Relaxed structures from a DFT study of these cases:
- bis(ethylcyclopentadienyl)ruthenium adsorbed on a full inhibitor layer of p-toluidine (bound by toluidine → C7H8N* + ½ H2; 4.0 per nm²) on bare Cu(111)
- the reaction Ru(EtCp)2 → C14H17Ru* + H* (by C-H scission; Ru(EtCp)2 = bis(ethylcyclopentadienyl)ruthenium) at a full inhibitor layer of p-toluidine (bound by toluidine → C7H8N* + ½ H2; 4.0 per nm²) on bare Cu(111)
- the reaction [C7H8N]* + Ru(EtCp)2 → EtCp* + [C7H8N]Ru(EtCp) (Ru(EtCp)2 = bis(ethylcyclopentadienyl)ruthenium) at a full inhibitor layer of p-toluidine (bound by toluidine → C7H8N* + ½ H2; 4.0 per nm²) on bare Cu(111)
- the reaction Ru(EtCp)2 → Ru(EtCp)* + EtCp* (Ru(EtCp)2 = bis(ethylcyclopentadienyl)ruthenium) at a full inhibitor layer of p-toluidine (bound by toluidine → C7H8N* + ½ H2; 4.0 per nm²) on bare Cu(111)
- bis(ethylcyclopentadienyl)ruthenium adsorbed on a full inhibitor layer of p-toluidine (bound by toluidine → C7H8N* + ½ H2; 4.0 per nm²), less one molecule per cell, on bare Cu(111)
- the reaction Ru(EtCp)2 → C14H17Ru* + H* (by C-H scission; Ru(EtCp)2 = bis(ethylcyclopentadienyl)ruthenium) at a full inhibitor layer of p-toluidine (bound by toluidine → C7H8N* + ½ H2; 4.0 per nm²), less one molecule per cell, on bare Cu(111)
- the reaction [C7H7N]H* + Ru(EtCp)2 → [C7H7N]Ru(EtCp)* + EtCpH (Ru(EtCp)2 = bis(ethylcyclopentadienyl)ruthenium) at a full inhibitor layer of p-toluidine (bound by toluidine → C7H8N* + ½ H2; 4.0 per nm²), less one molecule per cell, on bare Cu(111)

They can include metastable forms and reference structures, such as a clean host or a free molecule. Learned potentials proposed many of the starting structures, and made any amorphous part.

A slab (C56Cu108H66N6Ru), relaxed in r2SCAN+rVV10 with the first 54 atoms held:
237
Lattice="13.0813 0 0 -6.5407 11.3288 0 0 0 32.5" pbc="T T F"
Cu 2.907 0 6
Cu 7.267 0 6
Cu 11.628 0 6
Cu 0.727 1.259 6
Cu 5.087 1.259 6
Cu 9.448 1.259 6
Cu -1.454 2.518 6
Cu 2.907 2.518 6
Cu 7.267 2.518 6
Cu 0.727 3.776 6
Cu 5.087 3.776 6
Cu 9.448 3.776 6
Cu -1.454 5.035 6
Cu 2.907 5.035 6
Cu 7.267 5.035 6
Cu -3.634 6.294 6
Cu 0.727 6.294 6
Cu 5.087 6.294 6
Cu -1.454 7.553 6
Cu 2.907 7.553 6
Cu 7.267 7.553 6
Cu -3.634 8.811 6
Cu 0.727 8.811 6
Cu 5.087 8.811 6
Cu -5.814 10.07 6
Cu -1.453 10.07 6
Cu 2.907 10.07 6
Cu 1.454 0 8.056
Cu 5.814 0 8.056
Cu 10.174 0 8.056
Cu -0.727 1.259 8.056
Cu 3.634 1.259 8.056
Cu 7.994 1.259 8.056
Cu 1.454 2.518 8.056
Cu 5.814 2.518 8.056
Cu 10.174 2.518 8.056
Cu -0.727 3.776 8.056
Cu 3.634 3.776 8.056
Cu 7.994 3.776 8.056
Cu -2.907 5.035 8.056
Cu 1.454 5.035 8.056
Cu 5.814 5.035 8.056
Cu -0.727 6.294 8.056
Cu 3.634 6.294 8.056
Cu 7.994 6.294 8.056
Cu -2.907 7.553 8.056
Cu 1.454 7.553 8.056
Cu 5.814 7.553 8.056
Cu -5.087 8.811 8.056
Cu -0.727 8.811 8.056
Cu 3.634 8.811 8.056
Cu -2.907 10.07 8.056
Cu 1.454 10.07 8.056
Cu 5.814 10.07 8.056
Cu -2.211 6.293 10.024
Cu 4.357 7.525 10.047
Cu 13.061 0.01 10.07
Cu 2.135 1.249 10.089
Cu 6.53 1.259 10.132
Cu 10.918 1.266 10.101
Cu 4.378 2.471 10.117
Cu 8.707 2.522 10.123
Cu 2.183 3.765 10.106
Cu 6.528 3.769 10.087
Cu 10.878 3.763 10.074
Cu 0.045 5.032 10.095
Cu 4.335 5.019 10.146
Cu 8.698 4.994 10.137
Cu -0.002 7.546 10.083
Cu 8.695 7.545 10.12
Cu -2.224 8.849 10.125
Cu 2.169 8.782 10.12
Cu 6.525 8.753 10.093
Cu -4.372 10.034 10.053
Cu -0.009 10.025 10.131
Cu 4.387 10.069 10.12
Cu -2.165 11.325 10.09
Cu 2.184 11.314 10.055
Cu -0.001 2.53 10.188
Cu 2.185 6.266 10.156
Cu 6.561 6.262 10.212
Cu -1.413 5.13 11.953
Cu -1.57 7.558 11.993
Cu 7.219 10.056 11.973
Cu -3.695 11.272 11.999
Cu 9.436 1.228 12.061
Cu 2.923 2.429 12.054
Cu 5.07 3.72 12.111
Cu 9.441 6.249 12.075
Cu 2.975 7.532 12.141
Cu 5.088 8.761 12.129
Cu 2.93 10.069 12.087
Cu 0.788 11.303 12.058
Cu 11.593 0.011 12.202
Cu 0.746 1.186 12.244
Cu 7.247 2.505 12.181
Cu -1.501 2.6 12.152
Cu 0.754 3.776 12.238
Cu 5.077 6.243 12.186
Cu 0.705 6.387 12.173
Cu -1.477 10.031 12.205
Cu 5.098 1.189 12.282
Cu 9.456 3.769 12.261
Cu 7.244 4.922 12.314
Cu 2.925 4.963 12.299
Cu 7.275 7.45 12.325
Cu -3.686 8.795 12.274
Cu 0.788 8.833 12.257
H 4.403 7.519 13.116
N 12.541 0.739 13.78
N 10.864 3.628 13.763
H -1.742 4.538 13.802
N 0.338 7.625 13.785
N 8.135 8.461 13.837
N -1.61 11.211 13.828
N 1.744 4.445 13.864
H -0.684 7.67 13.853
H 7.621 0.231 14.005
H -0.647 1.724 14.028
H 3.016 2.03 14.004
C 7.385 3.696 14.046
H 7.535 9.274 13.991
H 7.265 2.592 14.147
H 1.319 5.309 14.195
H -2.572 11.158 14.157
H 4.95 9.636 14.31
H 8.419 3.861 14.367
H 9.345 6.16 14.69
H 9.621 1.489 14.897
H 5.409 4.182 14.878
H 2.857 7.822 14.859
C -0.781 10.949 14.933
C 0.6 11.141 14.897
C 12.536 0.055 15.01
C 2.685 2.449 14.96
C 2.047 3.689 15.008
C 10.851 3.239 15.112
C 6.469 4.304 15.13
C 0.741 7.501 15.124
C -4.464 8.146 15.119
H 6.658 5.38 15.211
C 5.399 10.131 15.171
C -3.862 6.93 15.451
C 10.181 2.111 15.591
C 2.063 7.602 15.568
H -0.988 4.895 15.675
H -1.288 7.224 15.761
H -5.05 10.061 15.901
H 2.476 10.956 15.893
H 3.416 0.755 16.032
C -1.517 4.018 16.033
C 1.4 10.861 15.991
H 0.362 1.686 16.058
C 2.926 1.715 16.108
C -0.252 7.257 16.081
C -4.612 9.099 16.14
C -1.32 10.455 16.128
C -0.05 0.69 16.152
H -2.371 10.192 16.169
C 1.68 4.158 16.277
C 6.753 3.611 16.433
H 1.172 5.108 16.357
C 5.291 9.552 16.427
H 4.804 8.589 16.508
H 5.03 2.215 16.6
C -3.447 6.695 16.758
C 10.251 1.787 16.936
C 2.349 7.454 16.92
C 5.959 2.57 17.008
H -2.955 5.759 16.987
H 8.71 4.459 17.108
C -0.529 10.27 17.248
C 0.848 10.481 17.213
H 9.74 0.904 17.294
C 7.9 3.772 17.276
H 3.372 7.551 17.257
C 12.925 0.1 17.397
C 2.582 2.192 17.372
C 1.943 3.427 17.424
C -1.467 3.689 17.374
C 0.051 7.099 17.418
C -4.22 8.836 17.439
H 5.752 6.944 17.589
C 5.765 10.193 17.572
H 3.563 5.362 17.832
C -3.626 7.623 17.781
C 10.964 2.557 17.854
C 1.364 7.191 17.873
H -0.895 4.318 18.05
H -0.754 6.916 18.122
C 6.593 2.108 18.198
H -4.38 9.596 18.199
H -0.994 9.917 18.165
H 2.684 9.961 18.21
H 0.222 0.635 18.262
H 3.079 0.372 18.402
C 7.798 2.85 18.363
H 1.64 3.833 18.385
Ru 6.136 4.228 18.421
C 5.517 6.289 18.415
C 1.694 10.36 18.442
C 4.367 5.45 18.543
C 2.949 1.435 18.611
H 6.231 1.327 18.848
H 8.377 0.015 18.905
C 5.638 9.589 18.938
H 3.894 1.814 19.014
H 4.771 8.931 19.014
H 8.51 2.729 19.163
C -3.187 7.344 19.189
H 6.513 8.979 19.187
H 1.229 9.713 19.186
C 11.051 2.181 19.304
C 1.681 7.021 19.329
H 2.193 1.545 19.393
H -3.05 6.274 19.359
H -2.242 7.845 19.425
H 10.53 1.244 19.503
H -0.99 2.058 19.618
H 1.772 5.965 19.601
C 6.352 6.066 19.554
H 2.627 7.493 19.597
H 7.305 6.537 19.732
H 5.55 10.366 19.701
C 4.494 4.718 19.764
H 10.62 2.954 19.949
H -3.918 7.712 19.912
H 0.891 7.448 19.952
H 3.784 4.001 20.152
C 5.725 5.09 20.396
H 8.21 4.072 21.109
C 6.209 4.605 21.726
H 8.096 5.679 21.827
H 5.851 3.583 21.878
C 7.723 4.655 21.893
H 5.741 5.211 22.513
H 8.023 4.255 22.863

A slab (C42Cu108H48N6), relaxed in r2SCAN+rVV10 with the first 54 atoms held:
204
Lattice="13.0813 0 0 -6.5407 11.3288 0 0 0 27.5" pbc="T T F"
Cu 2.907 0 6
Cu 7.267 0 6
Cu 11.628 0 6
Cu 0.727 1.259 6
Cu 5.087 1.259 6
Cu 9.448 1.259 6
Cu -1.454 2.518 6
Cu 2.907 2.518 6
Cu 7.267 2.518 6
Cu 0.727 3.776 6
Cu 5.087 3.776 6
Cu 9.448 3.776 6
Cu -1.454 5.035 6
Cu 2.907 5.035 6
Cu 7.267 5.035 6
Cu -3.634 6.294 6
Cu 0.727 6.294 6
Cu 5.087 6.294 6
Cu -1.454 7.553 6
Cu 2.907 7.553 6
Cu 7.267 7.553 6
Cu -3.634 8.811 6
Cu 0.727 8.811 6
Cu 5.087 8.811 6
Cu -5.814 10.07 6
Cu -1.453 10.07 6
Cu 2.907 10.07 6
Cu 1.454 0 8.055
Cu 5.814 0 8.055
Cu 10.174 0 8.055
Cu -0.727 1.259 8.055
Cu 3.634 1.259 8.055
Cu 7.994 1.259 8.055
Cu 1.454 2.518 8.055
Cu 5.814 2.518 8.055
Cu 10.174 2.518 8.055
Cu -0.727 3.776 8.055
Cu 3.634 3.776 8.055
Cu 7.994 3.776 8.055
Cu -2.907 5.035 8.055
Cu 1.454 5.035 8.055
Cu 5.814 5.035 8.055
Cu -0.727 6.294 8.055
Cu 3.634 6.294 8.055
Cu 7.994 6.294 8.055
Cu -2.907 7.553 8.055
Cu 1.454 7.553 8.055
Cu 5.814 7.553 8.055
Cu -5.087 8.811 8.055
Cu -0.727 8.811 8.055
Cu 3.634 8.811 8.055
Cu -2.907 10.07 8.055
Cu 1.454 10.07 8.055
Cu 5.814 10.07 8.055
Cu -2.193 6.284 10.049
Cu 13.06 0.01 10.09
Cu 2.132 1.25 10.095
Cu 6.522 1.23 10.101
Cu 10.922 1.264 10.141
Cu 4.374 2.468 10.112
Cu 8.724 2.511 10.108
Cu 2.183 3.759 10.106
Cu 6.533 3.758 10.069
Cu 10.887 3.766 10.083
Cu 0.048 5.024 10.125
Cu 4.33 5.009 10.112
Cu 8.718 4.99 10.115
Cu 2.174 6.266 10.121
Cu 6.554 6.29 10.115
Cu 0.001 7.542 10.088
Cu 4.357 7.536 10.065
Cu 8.707 7.536 10.111
Cu -2.214 8.841 10.138
Cu 2.155 8.8 10.1
Cu 6.536 8.773 10.083
Cu -4.369 10.034 10.065
Cu 4.381 10.09 10.118
Cu -2.173 11.318 10.1
Cu 2.181 11.315 10.067
Cu -0.005 2.535 10.19
Cu -0.02 10.021 10.152
Cu -1.394 5.1 12.016
Cu -1.543 7.549 12.027
Cu 7.225 10.049 12.005
Cu -3.709 11.28 12.018
Cu 9.423 1.212 12.096
Cu 2.931 2.426 12.067
Cu 7.243 2.48 12.107
Cu 5.106 3.734 12.091
Cu 7.239 4.978 12.108
Cu 9.449 6.224 12.077
Cu 5.09 6.254 12.103
Cu 2.966 7.551 12.063
Cu 5.084 8.78 12.091
Cu 2.928 10.053 12.099
Cu 0.777 11.3 12.077
Cu 0.735 1.225 12.246
Cu -1.507 2.649 12.177
Cu 2.934 5.021 12.219
Cu 0.71 6.365 12.186
Cu -3.681 8.773 12.243
Cu 5.122 1.197 12.269
Cu 0.803 3.74 12.281
Cu 9.357 3.721 12.272
Cu 7.222 7.476 12.258
Cu 0.743 8.807 12.26
Cu -1.506 10.037 12.257
Cu 5.057 11.306 12.28
N 12.649 0.708 13.785
N 10.637 3.634 13.78
N 0.498 7.537 13.837
N 8.235 8.192 13.783
N -1.707 11.259 13.848
H 4.292 3.104 13.942
N 1.938 4.446 13.858
H -2.116 4.594 13.922
H 3.864 0.078 14.127
H -0.774 1.604 14.131
H 3.203 7.48 14.102
H -0.483 7.577 14.112
H 0.931 10.674 14.079
H 1.283 5.151 14.191
H 7.844 9.053 14.165
H 7.762 5.637 14.503
H 5.333 9.635 14.715
H 9.239 1.532 14.786
C 0.052 0.033 14.937
C 3.847 3.308 14.92
C -4.289 7.486 14.876
C 10.783 3.016 15.034
C 2.619 3.971 14.993
C 1.242 7.474 15.025
C 2.64 7.453 15.04
C 0.393 10.781 15.027
C -0.974 11.061 15.027
C 8.467 6.156 15.15
C 6.091 10.116 15.329
C 10.02 1.918 15.439
H 1.387 1.628 15.474
H -0.732 4.363 15.607
H -3.161 9.181 15.553
C 0.99 0.66 15.765
C -3.434 8.153 15.762
H 5.527 2.47 15.935
C -1.323 3.505 15.917
C 4.559 2.947 16.053
H 2.134 10.284 16.14
H 4.432 7.319 16.18
C 3.349 7.375 16.224
C 1.089 10.57 16.202
C 2.119 4.218 16.28
C 8.967 5.523 16.285
H -0.496 7.441 16.287
C 0.59 7.414 16.264
C -1.613 11.112 16.275
H -2.677 11.323 16.312
H 1.192 4.766 16.39
H 8.69 4.493 16.482
C 6.514 9.531 16.518
C 10.252 1.337 16.679
H 6.124 8.559 16.801
C -2.96 7.523 16.899
C 1.372 0.083 16.967
H 9.649 0.493 16.984
C -1.097 2.907 17.142
C -3.292 6.196 17.187
C 4.062 3.203 17.33
C 2.821 3.838 17.412
C -5.667 10.172 17.368
C 0.465 10.663 17.447
C 11.234 1.805 17.55
C 2.7 7.336 17.46
C 1.307 7.357 17.45
C -0.906 10.922 17.452
H 2.071 0.616 17.607
H -2.321 8.081 17.58
H -0.31 3.289 17.784
H 5.803 2.408 18.307
H 2.405 4.072 18.388
C -2.788 5.537 18.435
H -1.696 5.479 18.434
H 0.766 7.334 18.392
H -1.435 10.982 18.399
H 9.915 4.518 18.524
H 8.085 8.5 18.539
C 4.834 2.836 18.563
H 2.154 9.935 18.558
C 3.489 7.247 18.733
C -5.269 9.55 18.673
C 1.241 10.51 18.721
H 4.086 6.33 18.759
H 4.185 8.086 18.83
H 11.102 0.125 18.883
C 11.468 1.153 18.88
H 8.073 0.157 19.124
H -0.55 1.134 19.126
H -4.416 10.067 19.114
H 4.295 2.101 19.168
H 5.003 3.709 19.2
H -3.083 6.099 19.326
H 6.99 9.588 19.394
H 0.656 10.004 19.491
H 2.836 7.249 19.607
H 10.955 1.689 19.686

A slab (C42Cu108H49N5), relaxed in r2SCAN+rVV10 with the first 54 atoms held:
204
Lattice="13.0813 0 0 -6.5407 11.3288 0 0 0 32.5" pbc="T T F"
Cu 2.907 0 6
Cu 7.267 0 6
Cu 11.628 0 6
Cu 0.727 1.259 6
Cu 5.087 1.259 6
Cu 9.448 1.259 6
Cu -1.454 2.518 6
Cu 2.907 2.518 6
Cu 7.267 2.518 6
Cu 0.727 3.776 6
Cu 5.087 3.776 6
Cu 9.448 3.776 6
Cu -1.454 5.035 6
Cu 2.907 5.035 6
Cu 7.267 5.035 6
Cu -3.634 6.294 6
Cu 0.727 6.294 6
Cu 5.087 6.294 6
Cu -1.454 7.553 6
Cu 2.907 7.553 6
Cu 7.267 7.553 6
Cu -3.634 8.811 6
Cu 0.727 8.811 6
Cu 5.087 8.811 6
Cu -5.814 10.07 6
Cu -1.453 10.07 6
Cu 2.907 10.07 6
Cu 1.454 0 8.056
Cu 5.814 0 8.056
Cu 10.174 0 8.056
Cu -0.727 1.259 8.056
Cu 3.634 1.259 8.056
Cu 7.994 1.259 8.056
Cu 1.454 2.518 8.056
Cu 5.814 2.518 8.056
Cu 10.174 2.518 8.056
Cu -0.727 3.776 8.056
Cu 3.634 3.776 8.056
Cu 7.994 3.776 8.056
Cu -2.907 5.035 8.056
Cu 1.454 5.035 8.056
Cu 5.814 5.035 8.056
Cu -0.727 6.294 8.056
Cu 3.634 6.294 8.056
Cu 7.994 6.294 8.056
Cu -2.907 7.553 8.056
Cu 1.454 7.553 8.056
Cu 5.814 7.553 8.056
Cu -5.087 8.811 8.056
Cu -0.727 8.811 8.056
Cu 3.634 8.811 8.056
Cu -2.907 10.07 8.056
Cu 1.454 10.07 8.056
Cu 5.814 10.07 8.056
Cu 8.715 2.485 10.05
Cu 13.063 0.004 10.087
Cu 6.532 1.224 10.09
Cu 2.133 1.266 10.139
Cu 10.915 1.263 10.132
Cu -0.021 2.498 10.121
Cu 4.345 2.497 10.092
Cu -2.179 3.785 10.081
Cu 2.179 3.774 10.082
Cu 6.531 3.752 10.074
Cu 4.349 5.003 10.102
Cu 8.714 5.035 10.052
Cu -0.016 5.059 10.106
Cu -2.158 6.294 10.146
Cu 6.555 6.301 10.1
Cu 4.326 7.54 10.09
Cu -4.358 7.556 10.109
Cu -0.005 7.565 10.102
Cu -2.209 8.805 10.128
Cu 6.537 8.78 10.084
Cu -4.36 10.043 10.092
Cu -0.009 10.029 10.112
Cu 4.348 10.083 10.145
Cu -2.185 11.3 10.101
Cu 2.174 11.278 10.088
Cu 2.193 6.262 10.151
Cu 2.149 8.775 10.163
Cu 9.343 3.745 12.02
Cu 0.718 3.793 12.027
Cu 7.231 10.07 12.015
Cu 5.086 1.222 12.104
Cu 9.425 1.248 12.081
Cu 2.888 2.475 12.135
Cu 7.277 2.458 12.115
Cu 5.181 3.73 12.107
Cu 7.275 5.002 12.089
Cu 9.423 6.22 12.075
Cu 0.746 6.327 12.106
Cu 5.127 6.258 12.061
Cu -1.511 7.554 12.148
Cu 5.102 8.773 12.076
Cu -3.678 11.317 12.084
Cu 0.726 11.309 12.084
Cu 11.546 2.623 12.157
Cu 2.979 7.468 12.199
Cu 2.892 10.044 12.173
Cu -1.529 10.118 12.165
Cu 5.072 11.303 12.242
Cu 0.694 1.257 12.285
Cu 2.952 4.969 12.267
Cu -1.457 5.073 12.263
Cu 7.261 7.488 12.255
Cu -3.709 8.788 12.257
N -1.036 8.884 13.576
N 12.579 0.812 13.832
N 3.147 3.675 13.807
N -1.707 3.883 13.861
N -4.694 8.182 13.89
C 0.312 8.741 13.934
C 1.171 9.852 14.029
H 11.943 1.569 14.075
H 10.393 3.837 14.134
H 0.716 10.848 14.104
H 0.826 4.634 14.214
C 0.848 7.463 14.154
H 7.698 8.876 14.174
H 2.327 3.296 14.273
H 5.361 5.098 14.342
H 0.154 6.636 14.303
C 2.541 9.686 14.327
C 2.221 7.288 14.427
H -1.654 8.799 14.383
C 4.306 3.22 14.453
H -2.443 6.783 14.49
C 3.081 8.392 14.52
C 5.444 4.04 14.576
H 5.174 8.904 14.562
H 3.142 10.545 14.604
H -4.743 10.978 14.578
H 2.591 6.305 14.703
H 3.517 1.271 14.925
H 4.81 7.192 14.861
C 12.839 0.134 15.035
C 4.395 1.909 14.968
C -0.94 3.736 15.021
C 8.621 7.382 15.012
C 4.468 8.212 15.035
C 6.641 3.537 15.099
C 0.394 4.144 15.087
H 8.752 1.567 15.216
H 7.495 4.204 15.177
C -3.186 6.805 15.285
C -5.539 10.891 15.317
C 5.582 1.432 15.497
C 6.737 2.221 15.541
H 10.877 0.488 15.832
H 6.636 7.586 15.755
H 5.623 0.413 15.867
C 7.602 7.141 15.933
C 11.848 0.043 16.023
C 8.036 1.668 16.044
H 4.501 8.417 16.11
H 10.556 2.867 16.178
C -1.484 3.171 16.186
C 1.153 3.962 16.236
H 2.187 4.295 16.248
C -3.007 5.989 16.44
H -0.003 9.605 16.359
H 7.904 0.685 16.5
H -2.104 5.397 16.531
C -5.306 10.255 16.531
H -4.334 9.809 16.715
H 8.486 2.33 16.788
H 1.029 6.754 16.856
Cu -2.248 7.805 16.85
C 7.788 6.343 17.062
C -0.606 9.193 17.154
C 5.552 10.752 17.237
C -0.724 2.999 17.331
C 9.007 5.753 17.344
H 2.336 8.845 17.323
H -2.325 10.634 17.293
C 0.618 3.372 17.38
C 6.791 10.177 17.518
C -1.84 9.734 17.643
H 6.949 6.178 17.731
C 0.977 7.233 17.838
H 3.144 7.413 17.972
C -0.262 8.066 17.952
H 4.758 10.703 17.978
C 2.255 8.043 18.061
H -1.18 2.538 18.202
H 9.705 3.961 18.317
H 1.853 2.088 18.576
C 1.465 3.112 18.589
H 2.324 3.785 18.622
C 9.225 4.913 18.563
H 0.922 6.418 18.566
H 7.646 8.596 18.695
C -2.258 8.934 18.741
C 7.065 9.51 18.833
C -1.29 7.91 18.918
H 8.283 4.702 19.071
H 2.258 8.503 19.052
H 9.889 5.423 19.269
H -3.142 9.083 19.339
H 6.138 9.255 19.348
H 0.898 3.235 19.513
H -5.441 10.163 19.497
H -1.317 7.132 19.669

A molecule (C14H17NRu), relaxed in r2SCAN+rVV10:
33
C14H17NRu
C 1.564 -3.17 1.735
C 1.129 -2.406 0.519
C 2.092 -1.736 -0.274
C 1.749 -0.997 -1.377
C 0.39 -0.915 -1.785
N -0.149 -0.082 -2.731
C -0.581 -1.636 -1.024
C -0.19 -2.35 0.125
H 0.715 -3.636 2.233
H 2.277 -3.957 1.477
H 2.061 -2.516 2.457
H 3.136 -1.793 0.02
H 2.504 -0.463 -1.944
H 0.528 0.448 -3.269
H -1.559 -1.814 -1.476
H -0.943 -2.892 0.688
Ru -1.262 0.542 -1.187
C -2.397 1.14 0.581
C -1.108 1.755 0.545
C -0.061 1.635 1.605
C 1.358 1.893 1.113
C -1.047 2.564 -0.659
C -2.275 2.405 -1.369
C -3.089 1.49 -0.608
H -2.742 0.455 1.34
H -0.302 2.339 2.412
H -0.127 0.634 2.041
H 1.608 1.216 0.295
H 2.079 1.738 1.916
H 1.475 2.918 0.758
H -0.216 3.183 -0.96
H -2.55 2.879 -2.298
H -4.065 1.13 -0.898

A slab (C49Cu108H58N5Ru), relaxed in r2SCAN+rVV10 with the first 54 atoms held:
221
Lattice="13.0813 0 0 -6.5407 11.3288 0 0 0 32.5" pbc="T T F"
Cu 2.907 0 6
Cu 7.267 0 6
Cu 11.628 0 6
Cu 0.727 1.259 6
Cu 5.087 1.259 6
Cu 9.448 1.259 6
Cu -1.454 2.518 6
Cu 2.907 2.518 6
Cu 7.267 2.518 6
Cu 0.727 3.776 6
Cu 5.087 3.776 6
Cu 9.448 3.776 6
Cu -1.454 5.035 6
Cu 2.907 5.035 6
Cu 7.267 5.035 6
Cu -3.634 6.294 6
Cu 0.727 6.294 6
Cu 5.087 6.294 6
Cu -1.454 7.553 6
Cu 2.907 7.553 6
Cu 7.267 7.553 6
Cu -3.634 8.811 6
Cu 0.727 8.811 6
Cu 5.087 8.811 6
Cu -5.814 10.07 6
Cu -1.453 10.07 6
Cu 2.907 10.07 6
Cu 1.454 0 8.056
Cu 5.814 0 8.056
Cu 10.174 0 8.056
Cu -0.727 1.259 8.056
Cu 3.634 1.259 8.056
Cu 7.994 1.259 8.056
Cu 1.454 2.518 8.056
Cu 5.814 2.518 8.056
Cu 10.174 2.518 8.056
Cu -0.727 3.776 8.056
Cu 3.634 3.776 8.056
Cu 7.994 3.776 8.056
Cu -2.907 5.035 8.056
Cu 1.454 5.035 8.056
Cu 5.814 5.035 8.056
Cu -0.727 6.294 8.056
Cu 3.634 6.294 8.056
Cu 7.994 6.294 8.056
Cu -2.907 7.553 8.056
Cu 1.454 7.553 8.056
Cu 5.814 7.553 8.056
Cu -5.087 8.811 8.056
Cu -0.727 8.811 8.056
Cu 3.634 8.811 8.056
Cu -2.907 10.07 8.056
Cu 1.454 10.07 8.056
Cu 5.814 10.07 8.056
Cu 13.074 0.005 10.102
Cu 6.509 1.232 10.11
Cu 10.911 1.226 10.094
Cu 2.144 1.278 10.136
Cu -0.002 2.494 10.077
Cu 8.717 2.497 10.069
Cu 2.184 3.77 10.1
Cu 6.525 3.757 10.064
Cu 10.893 3.776 10.055
Cu 4.335 5.005 10.108
Cu 8.716 5.019 10.073
Cu 0.011 5.07 10.09
Cu -2.192 6.295 10.076
Cu 6.545 6.298 10.108
Cu 4.339 7.537 10.088
Cu 8.712 7.533 10.118
Cu -0.001 7.551 10.102
Cu 2.158 8.778 10.116
Cu 6.538 8.772 10.093
Cu -4.369 10.041 10.07
Cu 4.381 10.072 10.121
Cu -2.182 11.323 10.106
Cu 2.166 11.307 10.077
Cu 4.348 2.468 10.154
Cu 2.187 6.259 10.186
Cu -2.202 8.841 10.158
Cu -0.018 10.037 10.172
Cu 11.576 2.571 12.038
Cu 0.643 3.794 12.028
Cu 7.227 10.05 12.037
Cu -3.727 11.309 12.029
Cu 9.463 1.248 12.091
Cu 7.292 2.498 12.08
Cu 5.152 3.736 12.099
Cu 9.442 3.727 12.111
Cu -1.456 5.031 12.094
Cu 7.267 4.987 12.066
Cu 5.099 6.243 12.096
Cu 9.465 6.196 12.1
Cu -1.52 7.541 12.07
Cu 5.096 8.776 12.104
Cu 2.923 10.055 12.073
Cu 0.792 11.317 12.116
Cu 2.863 2.474 12.196
Cu 0.707 6.291 12.23
Cu 2.993 7.516 12.167
Cu -3.695 8.791 12.213
Cu 0.674 8.823 12.234
Cu 5.092 1.239 12.272
Cu 0.661 1.27 12.272
Cu 2.93 4.976 12.291
Cu 7.218 7.498 12.256
Cu -1.527 10.078 12.279
Cu 5.076 11.292 12.279
N 2.688 3.678 13.809
N 0.84 7.642 13.799
N 8.373 7.938 13.796
N 4.94 0.078 13.884
N -0.478 0.846 13.889
H 7.462 0.982 14.035
H 11.916 1.554 14.142
H 1.718 3.599 14.108
H 2.786 9.455 14.057
H 5.253 4.342 14.207
H 4.007 0.064 14.289
H 7.797 5.36 14.272
H 0.019 7.368 14.33
H -4.777 10.794 14.253
C -3.893 6.992 14.45
H -4.977 8.698 14.414
C 8.822 5.636 14.522
C 3.03 8.48 14.484
C 2.001 7.524 14.581
C 7.199 0.241 14.797
C 3.492 3.312 14.895
C -0.668 11.136 14.891
H 9.41 3.629 15.021
C 4.843 3.67 14.965
C 9.715 4.672 15.009
C -2.655 7.354 15.017
H -2.358 8.397 14.994
C -0.069 0.218 15.069
H -0.375 3.868 15.08
H 5.015 9.077 15.058
C -5.412 10.822 15.141
C 4.248 8.312 15.155
C -2.113 5.033 15.491
C -1.806 6.398 15.548
C 2.209 6.45 15.464
H 9.186 0.183 15.585
H 1.434 5.697 15.565
C 1.621 11.173 15.718
H 1.915 2.265 15.925
C -1.103 4.008 15.891
C 2.959 2.568 15.958
C 5.635 3.271 16.031
H -0.868 6.712 16
C 4.462 7.217 15.98
C -1.006 10.384 16.028
H -1.572 3.041 16.071
H 6.684 3.56 16.053
C 12.253 0.296 16.248
H 11.309 0.834 16.235
C 3.402 6.313 16.151
H 6.585 7.505 16.187
H -2.042 10.108 16.187
H -4.089 9.625 16.326
C -5.017 10.192 16.312
C 5.756 7.025 16.712
H -0.552 4.298 16.789
H 3.536 5.461 16.809
H 5.982 5.962 16.823
C 1.304 10.345 16.791
C -0.041 9.987 16.939
C 3.755 2.194 17.031
C 5.11 2.53 17.09
H 8.44 5.406 17.248
C 6.128 11.011 17.423
H 3.338 10.209 17.465
C -5.773 10.269 17.483
H 5.714 7.456 17.718
H 3.313 1.615 17.837
H 2.371 8.777 17.799
H -0.339 9.382 17.792
C 2.345 9.87 17.76
H 8.995 1.73 17.934
H 6.446 1.126 18.011
H 11.551 2.574 18.149
C 5.976 2.091 18.231
H -2.265 6.25 18.185
C 8.683 5.581 18.285
H 5.51 11.106 18.311
H 6.777 2.807 18.423
H 7.957 8.523 18.573
C -5.314 9.588 18.739
C 9.497 2.026 18.844
C -3.136 6.027 18.783
H 2.15 10.236 18.773
C 10.847 2.477 18.958
H 5.394 1.971 19.147
H 0.573 3.14 19.096
H -4.379 10.022 19.106
H -0.22 4.69 19.388
H 6.776 5.096 19.355
C 7.805 5.42 19.399
H 7.025 9.678 19.533
Ru 9.508 4.067 19.637
C 0.28 3.849 19.874
C 8.926 2.03 20.154
C -3.222 6.145 20.208
H -2.098 8.671 20.219
C 11.124 2.763 20.332
H 1.193 4.216 20.344
H 7.917 1.742 20.407
C 8.528 5.767 20.581
H -1.183 6.396 20.757
C -0.642 3.198 20.899
C 9.927 2.484 21.068
C -2.172 6.694 21.115
C -2.247 8.221 21.203
H -0.138 2.325 21.332
H 8.143 5.75 21.59
H -3.226 8.54 21.566
H -0.824 3.885 21.731
H -1.485 8.617 21.877
H 9.807 2.597 22.135
H -2.29 6.259 22.112
